alpha-quartz SiO2 (space group P3121) by r2SCAN → STH binding energy 0.68 eV, STH level depth 2.07 eV
ScGa₃O₆ (space group #8) by r2SCAN → STH binding energy 0.69 eV, STH level depth 1.83 eV
Na₂GeS₃ (space group #14) by r²SCAN+rVV10 → STH binding energy 0.19 eV, STH level depth 0.79 eV
TeO₂ (space group #19) by r²SCAN+rVV10 → STH binding energy 0.35 eV, STH level depth 1.04 eV
Rb₂Pb₂O₃ (space group #199) by r2SCAN (remark: no self-trapped carrier was found) → STH binding energy 0.00 eV
Li₇CuF₈ (space group #225) by r2SCAN → STH binding energy 1.96 eV, STH level depth 3.85 eV
Ba₃Al₃TaSi₂O₁₄ (space group #150) by r2SCAN → STH binding energy 0.96 eV, STH level depth 2.40 eV
LiGeTaWO₈ (space group #113) by r2SCAN → STH binding energy 0.33 eV, STH level depth 1.42 eV
cubic N₂O₄ by r²SCAN+rVV10 → STH binding energy 0.70 eV, STH level depth 1.82 eV
BeSiN2 (space group P212121) by r2SCAN → STH binding energy 0.43 eV, STH level depth 1.61 eV
BaPb₉W₁₀O₄₀ (space group #82) by r2SCAN → STH binding energy 0.36 eV, STH level depth 1.10 eV
RaSr2(O2)3 (space group P-1) by r2SCAN → STH binding energy 1.21 eV, STH level depth 2.59 eV
K₄Na₂(O₂)₃ (space group #61) by r2SCAN → STH binding energy 1.28 eV, STH level depth 2.51 eV
LiSrBiMoO₆ (space group #33) by r2SCAN → STH binding energy 0.53 eV, STH level depth 1.20 eV
InGa₃O₆ (space group #2) by r2SCAN → STH binding energy 0.59 eV, STH level depth 1.66 eV
LaSmO₂I₂ (space group #51) by r²SCAN+rVV10 → STH binding energy 0.18 eV, STH level depth 1.11 eV
MgAl₂O₄ spinel (space group #227) by r2SCAN → STH binding energy 0.67 eV, STH level depth 2.09 eV
K₂SnCl₄ (space group #9) by r²SCAN+rVV10 → STH binding energy 1.16 eV, STH level depth 2.67 eV
Y3AlO6 (space group Cmc21) by r2SCAN → STH binding energy 0.62 eV, STH level depth 1.93 eV
ZnBeO2 (space group I-42d) by r2SCAN → STH binding energy 0.22 eV, STH level depth 0.95 eV
double perovskite LiBa₂IO₆ by r2SCAN → STH binding energy 0.54 eV, STH level depth 1.93 eV
PbGaF5 (space group P212121) by r²SCAN+rVV10 → STH binding energy 1.13 eV, STH level depth 3.03 eV
SiC (space group #62) by r2SCAN (remark: no self-trapped carrier was found) → STH binding energy 0.00 eV
KNa₃Sn₄O₄F₁₂ (space group #26) by r2SCAN → STH binding energy 1.52 eV, STH level depth 3.25 eV